We ran PBEsol on Ti4Ir (I4/m) and found that its formation energy per atom is -0.45 eV per atom.

We ran PET-OMat-S (machine-learned potential) on Mn2AlGa intermetallic (P4/mmm) and found that its formation energy per atom is -0.23 eV per atom.

We ran PET-OMat-S (machine-learned potential) on MnFeCo6Ga4 (Cmmm) (2 + 2 superlattice) and found that its formation energy per atom is -0.22 eV per atom.

We ran PET-OMAD-S (machine-learned potential) on Hf3Zr3CN (P312) (2 + 2 superlattice) and found that its formation energy per atom is -0.77 eV per atom.

We ran HSE06 on Gd2VAsO8 (Pmma) (m/n superlattice, m = 2, n = 2) (remark: doubtful: it includes the strain energy of another functional's geometry) and found that its formation energy per atom is -2.78 eV per atom.

We ran PET-MAD-S 1.6 (machine-learned potential) on scandium tantalum niobium nitride (Sc2TaNbN4) (R3m) (m/n superlattice, m = 1, n = 1) and found that its formation energy per atom is -1.81 eV per atom.

We ran RPA@r2SCAN on MnOF2 (P4/mmm) and found that its formation energy per atom is -1.92 eV per atom.

When copper silver oxide (CuAgO3) (P2) (m/n superlattice, m = 2, n = 2) is calculated with optB88-vdW (remark: doubtful: it includes the strain energy of another functional's geometry), the formation energy per atom is -0.42 eV per atom.

When MgSiAsP (P-4) (m/n superlattice, m = 2, n = 2) is calculated with HSE06, the formation energy per atom is -0.45 eV per atom.

When chalcopyrite CuBSe2 is calculated with SevenNet-0+D3(BJ) (machine-learned potential), the formation energy per atom is -0.14 eV per atom.

When barium strontium magnesium oxide (BaSrMg2O8) (C2) (m/n superlattice, m = 1, n = 1) is calculated with PBEsol, the formation energy per atom is -1.74 eV per atom.

When Mg2CoCd3 intermetallic (R-3m) is calculated with PBEsol, the formation energy per atom is 0.06 eV per atom.

We ran rMS-RPBEl on TiPtIn intermetallic (P6_3/mmc) (remark: doubtful: it includes the strain energy of another functional's geometry) and found that its formation energy per atom is -0.62 eV per atom.

When RuSiTe4 (Pca21) (2 + 2 superlattice) is calculated with PBEsol, the formation energy per atom is -0.08 eV per atom.

We ran HSE06+D3(BJ) on HfTiBr3Cl3 (P31m) (m/n superlattice, m = 1, n = 1) (remark: doubtful: it includes the strain energy of another functional's geometry) and found that its formation energy per atom is -1.79 eV per atom.

We ran LDA on MoRh2Al3 intermetallic (P4/mmm) (remark: doubtful: it includes the strain energy of another functional's geometry) and found that its formation energy per atom is -0.72 eV per atom.

We ran r2SCAN on Mg3ZnSe2S2 (Pm) (m/n superlattice, m = 2, n = 2) and found that its formation energy per atom is -1.38 eV per atom.

When MgHf2 intermetallic (R-3m) is calculated with r2SCAN, the formation energy per atom is 0.05 eV per atom.

When beryllium aluminum gallium telluride (BeAlGaTe4) (I-4) (m/n superlattice, m = 1, n = 1) is calculated with PET-OMat-S+D3(BJ) (machine-learned potential), the formation energy per atom is -0.33 eV per atom.

When W2SiGe3 (Amm2) is calculated with LDA (remark: doubtful: it includes the strain energy of another functional's geometry), the formation energy per atom is -0.11 eV per atom.

We ran SevenNet-l3i5 (machine-learned potential) on Ba6SnGeO2 (Pmma) (m/n superlattice, m = 2, n = 2) and found that its formation energy per atom is -1.36 eV per atom.

We ran SevenNet-l3i5 (machine-learned potential) on BaCaZrPbO6 (C2/m) (m/n superlattice, m = 2, n = 2) and found that its formation energy per atom is -2.45 eV per atom.

When AuCu3 (phase not stated) is measured, the formation enthalpy is -0.0712 eV/atom (298 K). When AuCu3 intermetallic (I4/mmm) is calculated with PBEsol, the formation energy per atom is -0.05 eV per atom.

We ran r2SCAN on CuAgIn2Te4 (Pm) (1 + 1 superlattice) and found that its formation energy per atom is -0.31 eV per atom.